compound, symmetry, theory, energy of mixing from Ag2O3 and Au2O3 in the Fdd2 structure [meV/atom]
triclinic Au₃AgO₆, "P1, #1", r²SCAN, -9.901
triclinic AuAg₃O₆, "P1, #1", HSE, -7.819